{"compound": "Ag5Se2Cl", "space_group": "C2/m", "method": "QSGW", "theoretical smallest valence-to-conduction band gap at the same k-point [eV]": 2.835}
{"compound": "SnSi4", "space_group": "I-4m2", "system": "-1% biaxial strain in the (001) plane", "method": "HSE06", "theoretical VBM–CBM gap [eV]": 0.83}
{"compound": "Ni2Ti3Cu3Al2", "space_group": "No. 6", "method": "TM", "magnetic moment per atom [μB/atom]": 0.13}
{"compound": "BaMn2In2", "space_group": "No. 139", "method": "PBEsol+DMFT", "highest long-lived on-site d-electron moment in the paramagnetic (PM) phase [Bohr magnetons]": 3.743, "maximum equal-time d-shell moment [Bohr magnetons]": 3.838}
{"compound": "NaCl-type ErP", "system": "+1.2% equibiaxial strain in (110)", "method": "PBEsol", "remark": "not the ground state", "crystallographic density Dx [g/cc]": 7.591, "avg. NN distance rNN [Å]": 2.778, "minimum first-shell coordination distance d_min of Er [Å]": 2.778, "longest Er bond length in the first coordination shell [Å]": 2.811, "relative change in the (110) interplanar spacing [%]": -1.197, "measured": "unstrained ErP (Fm-3m): density = 7.472 g/cm³ (X-ray)"}
{"compound": "LaY5Sc2O12", "space_group": "No. 1", "system": "pressurized to 9 GPa", "method": "r2SCAN", "lattice constant a [Å]": 6.488, "lattice constant b [Å]": 6.486, "length of lattice vector c [Å]": 6.555, "crystallographic density Dx [g/cc]": 5.224, "avg. NN distance rNN [Å]": 2.126, "minimum first-shell coordination distance d_min of Y [Å]": 2.174}
{"compound": "Mn4PdPtNi4", "space_group": "No. 83", "method": "HSE06", "remark": "doubtful: it relaxed to a cell whose proportions differ from the given one's by over 8%", "theoretical VBM–CBM gap [eV]": 0.00}
{"compound": "Mg4PdZn2", "space_group": "No. 166", "method": "HSE06", "elastic stiffness c33 [GPa]": 94.14, "elastic stiffness c44 [GPa]": 17.02, "Poisson's ratio from the Hill-averaged bulk and shear moduli": 0.340, "aggregate compressional wave velocity VP [km s⁻¹]": 4.253, "polycrystalline transverse sound velocity [km s⁻¹]": 2.095, "Debye temperature derived from elastic moduli [K]": 263.2}